amorphous InGaZnO4 bearing 6.9 OH groups per square nanometer, surface O atom (bonded to Ga, and to W of the adsorbate; 0.6 Å below the adsorbate-free surface's top heavy atom) beside the adsorbed product of the step O-WF5* + H2O → O-WF4(OH)* + HF (earlier: WF6 binds at O-H and loses F as HF), adsorbed at a surface density of 0.86 × 10¹⁴ per cm²
functional: r2SCAN on r2SCAN+rVV10 geometries
remark: one small patch, and a learned potential made the glass; the surface is metastable, as it has a lower form; the product may have lower forms
Bader charge of O (ground state): -1.06 e
Bader charge of O (with the core hole, counting its charge): -0.68 e

Σ99 (557)[1-10] symmetric tilt grain boundary in rock-salt MgO
functional: DFT-r2SCAN
remark: not checked against measurements
grain boundary energy: 2.384 J/m²
excess volume per area: 0.44 Å

freestanding (111)-oriented monoclinic HfO2 (P21/c) thin film with a thickness of 5 cation layers, relaxed in-plane lattice parameters, as-cut surface areas, clean surfaces
functional: r2SCAN+rVV10
remark: not checked against measurements
mean bond length in cation layer 1 (counted from the surface, mean of both faces): 2.093 Å
mean bond length in cation layer 2 (counted from the surface, mean of both faces): 2.112 Å
mean bond length in cation layer 3 (counted from the surface, mean of both faces): 2.112 Å

orthorhombic YNiAl3 (space group Pnma), geometry optimized at the r²SCAN level, axis convention b < a < c
functional: r2SCAN with spin–orbit coupling + Boltzmann transport with a constant relaxation time
remark: the same calculation in r2SCAN missed its lab check on Hall coefficients for a constant mean free path; a component's sign depends on the scattering that is assumed; so anisotropic that a polycrystal's value can lie far from the mean
ordinary weak-field Hall coefficient at 295 K (negative if electron-like) (field along a): 4.53 ×10⁻¹⁰ m³/C
ordinary weak-field Hall coefficient at 295 K (negative if electron-like) (field along b): 5.17 ×10⁻¹⁰ m³/C
ordinary weak-field Hall coefficient at 295 K (negative if electron-like) (field along c): 1.37 ×10⁻¹⁰ m³/C
ordinary weak-field Hall coefficient at 295 K (negative if electron-like) (averaged over directions): 3.69 ×10⁻¹⁰ m³/C

wurtzite GaN (space group P63mc), As on N's site next to As on N's site, in its lowest form at each charge
functional: DD-r2SCAN
remark: not checked against measurements
relaxation volume (charge +2, Fermi level at the valence band top): 31.8 Å³
relaxation volume (charge +2, Fermi level at the conduction band bottom): 43.9 Å³
slope of the formation energy with tensile biaxial strain in the (001) plane (charge +2, Fermi level at the valence band top): -529 meV/%
slope of the formation energy with tensile strain under uniaxial stress along [100] (charge +2, Fermi level at the valence band top, minimum over orientations): -264 meV/%
slope of the formation energy with tensile strain under uniaxial stress along [100] (charge +2, Fermi level at the valence band top, maximum over orientations): -6 meV/%

ZnO(0001) (wurtzite, hydroxylated, 5.6 bridging OH/nm²), surface Zn atom (bonded to 3 O, and to O of the adsorbate; 1.4 Å below the adsorbate-free surface's top heavy atom) beside the adsorbed product of the step O-H* + MoO2Cl2 → O-MoO2Cl* + HCl, adsorbed at a surface density of 0.92 × 10¹⁴ per cm²
functional: PBEsol ΔSCF on r2SCAN+rVV10 geometries
remark: its lab check passed, but had no case like this; the slab has an unscreened polarization field; the slab's own field lowers the top's lines by roughly 0.2 eV against the substrate's; its calibration, in a metal, may not carry over; the product may have lower forms
core-level Zn 2p3/2 binding energy (from the vacuum level of the adsorbate-free surface, calibrated to one measured line): 1024.31 eV

amorphous SiOCN containing 11 atomic percent hydrogen (modeled as Si40O40N18C10H14), reaction Si-O + NH3 → Si-NH2 + H-O of one molecule with one Si-O bond, at one 1.68 Å bond picked for a low transition state, with the attacked Si bonded to 2 O, 1 N and 1 C, and the leaving O to 2 Si at an angle of 153° to the bond
functional: rev-vdW-DF2 on r2SCAN+rVV10 geometries
remark: barely checked against measurements; the glass is a bond-switching model; probably about 0.2 eV too low, to judge by coupled cluster on molecules; the highest of 2 saddles
transition-state energy (relative to the free gas and the empty glass): 0.65 eV

porous OSG low-k dielectric (SiCOH) with Si:CH3 = 3:2 (represented by Si27C18O45H54), one Xe atom, diffusion bottleneck in a single cell, its center 2.39 Å from the closest atom of the guest-free glass, closest contact d(Xe–H) = 3.01 Å
functional: r2SCAN on r2SCAN+rVV10 geometries
remark: not checked against measurements; the glass is a bond-switching model; the gas only turns or shifts at the saddle; one of the path's saddles is unconfirmed, so the barrier may be too low; the top is approximate, as no saddle converged
barrier to permeation (highest point of the easiest path through the glass, relative to the free gas): 0.17 eV
barrier to diffusion (highest point of the easiest path through the glass, relative to the lowest site): 0.21 eV

diffusion of O toward the bulk at the Al/Sc-terminated Al3Sc(111) surface, initial state: most stable subsurface site down to 2.15 Å, final state: most stable site 2.15–4.3 Å deep, moving atom: the most weakly adsorbed of 4 O per cell (4.6 nm⁻²), others remain adsorbed
functional: RPBE on rescaled rev-vdW-DF2 geometries
remark: not checked against measurements; a lower route may have been missed
overall barrier (without zero-point energy): 1.11 eV

amorphous Si3N4 with surface densities of 4.3 NH2 and 4.3 NH per nm², reaction N-[C3H7Cl2Si]* + HfCl4 → N-HfCl3* + [C3H7Cl2Si]Cl at a full inhibitor layer of trichloro(propyl)silane (bound by Si(nPr)Cl3 + H* → SiC3H7Cl2* + HCl; 2.6 per nm²), less one molecule per cell,, supercell area 1.16 nm², p_gas = 10 Pa
functional: transition-state theory on optB88-vdW//r2SCAN+rVV10
remark: not checked against measurements; an unconfirmed saddle; its edge-sharing tetrahedra may be unusually reactive; one patch of a glass that a learned potential made; the slab has a lower form; with estimated vibrations
Arrhenius activation energy of the reaction from the adsorbed state (250 °C): 1.67 eV
log10 of the rate constant of the reaction from the adsorbed state in s⁻¹ (250 °C): -3.0
log10 of the reverse rate constant in s⁻¹ (250 °C): 0.8
log10 of the reaction probability per collision (250 °C): -15.5

Si, aluminum–oxygen complex (Al_{Si}–O_{i}), charge +1, C2v symmetry, local vibrational mode: the highest of 3, shared by the defect's O and Al
functional: PBEsol at r2SCAN's lattice
harmonic wavenumber (64-site cell, one k-point): 620 cm-1

isolated neutral Ar–Sb atom pair, different orbitals for different spins, lowest state found
functional: scalar-relativistic r2SCAN
net number of unpaired spins (0.25 Å apart): 1
net number of unpaired spins (0.3 Å apart): 1
net number of unpaired spins (0.35 Å apart): 1
net number of unpaired spins (0.4 Å apart): 1
net number of unpaired spins (0.45 Å apart): 1
net number of unpaired spins (0.5 Å apart): 3

pristine Ru(0001), reaction HfCp(NMe2)3 → C11H22HfN3* + H* (by C-H scission; HfCp(NMe2)3 = (cyclopentadienyl)tris(dimethylamido)hafnium) at a full inhibitor layer of thiophene (bound by thiophene → C4H4S*; 2.5 per nm²), less one molecule per cell,, supercell area 1.57 nm², p_gas = 10 Pa
functional: transition-state theory on r2SCAN+rVV10
remark: not checked against measurements; assumes that the H is carried off; with estimated vibrations
log10 of the net rate per site in s⁻¹, ignoring competing reactions (150 °C): 4.1
log10 of the net rate per site in s⁻¹, ignoring competing reactions (250 °C): 3.0
log10 of the net rate per site in s⁻¹, ignoring competing reactions (350 °C): 1.5

Mo (space group Im-3m), Ir on Mo's site at the 1/2⟨111⟩ screw dislocation, Burgers vector 1/2⟨111⟩, line along ⟨111⟩, one defect per 8.1 Å of line
functional: DFT-PBEsol
remark: the same calculation in r2SCAN missed its lab check in other metals
binding energy to the dislocation (positive if they attract): 0.83 eV

gaseous Mo(NtBu)2Cl2, name: bis(tert-butylimido)dichloromolybdenum
functional: binary-encounter-Bethe (BEB) theory on Hartree-Fock orbitals with an ωB97M-V threshold
remark: not checked against measurements; Hartree-Fock's electronic state may differ from DFT's
total electron-impact ionization cross section at 70 eV: 33.6 Å²
total electron-impact ionization cross section at 100 eV: 32.9 Å²
total electron-impact ionization cross section at 200 eV: 26.3 Å²
total electron-impact ionization cross section at 500 eV: 15.5 Å²
total electron-impact ionization cross section at 1000 eV: 9.42 Å²

tetragonal WSi2 (space group I4/mmm), magnesium interstitial migration
functional: RPBE on r2SCAN geometries
remark: not checked against measurements
migration barrier (within the (001) plane): 2.36 eV
upper bound on the migration barrier (in all three dimensions): 3.67 eV